| Crystal | System | Functional | Remark | Vertical CTL from q = -1 to q = -2 with respect to the Si0.5Ge0.5 VBM [eV] | ΔQ (-1/-2) [amu^½ Å] |
|---|---|---|---|---|---|
| a Ge vacancy near the interface of SiO2 on Si0.5Ge0.5(001) strained to Si | 3.3 Å into the Si0.5Ge0.5 from interface 2, at a site bonded to 2 Ge + 2 Si | HSE06 | one site in one model; one charge is only metastable; a nearby site is lower; a lower state of another sort isn't counted; includes a wider rearrangement of the stack; its rebonding leaves an atom further out short of a bond; not converged with the cell's size; this method missed its lab check; includes rebonding | 0.85 | 21.9 |